DFT results

LAK ΔSCF on r2SCAN geometries predicts that an Al atom (bonded to 1 F at 1.95 Å and 8 Ti at 2.72 to 3.19 Å; bonded to the added F; in the electrode's outer plane) at F on O's site (1.8 Å into the amorphous HfO2 from the electrode's outer plane) in a stack of Ti3AlC(001)/a-HfO2/Ti3AlC(001) stack (remark: atoms' shifts narrowly missed their lab check; one small model of the interface; the stack's own moments are left out) has a core-level Al 2p binding energy (from the Fermi level, calibrated to one measured line) of 72.99 eV.

LAK ΔSCF on r2SCAN geometries predicts that an Al atom (bonded to 5 O at 1.75 to 1.99 Å; bonded to the added O; 3.8 Å into the amorphous Al2O3 from the electrode's outer plane) at interstitial O (2.0 Å into the amorphous Al2O3 from the electrode's outer plane) in a stack of amorphous Al2O3 sandwiched between TaN(001) electrodes with 4.8 additional O atoms/nm² (remark: atoms' shifts narrowly missed their lab check; one small model of the interface; the stack has a lower, rebuilt form; includes a wider rearrangement of the stack; atoms move off their sites; the oxide's binding energies are probably too high) has a core-level Al 2p binding energy (from the Fermi level, calibrated to one measured line) of 74.72 eV.